Calculated properties

| Formula | Symmetry | System | Method | Nearest-neighbour Ag–Se distance, charge state +2 [angstrom] | Displacement of Ag from the lattice site in charge state +2 [angstrom] | Nearest-neighbour Ag–Se distance, charge state 0 [angstrom] | Displacement of Ag from the lattice site in charge state 0 [angstrom] | Nearest-neighbour Ag–Se distance, charge state -2 [angstrom] | Displacement of Ag from the lattice site in charge state -2 [angstrom] |
|---|---|---|---|---|---|---|---|---|---|
| monoclinic diarsenic triselenide | P2$_1$/c, no. 14 | Ag-on-As substitution (Ag$_{As}$), 4e position, CN = 3 (Se), average neighbour distance 2.42 Å | DFT-HSE06 | 2.60 | 2.07 | 2.61 | 1.12 | 2.57 | 0.17 |